{"compound": "monoclinic InGaZnO₄", "space_group": "#10", "system": "aluminum replacing gallium (AlGa), Ga and Zn ordered in rows, charge 0, atom: Zn with 5 O at 1.97 to 2.38 Å, 3.2 Å from the defect", "method": "PBEsol ΔSCF on r²SCAN geometries", "remark": "such values missed their lab check, which had only other elements", "Zn 2p binding energy shift with respect to the pristine bulk [eV]": 0.04}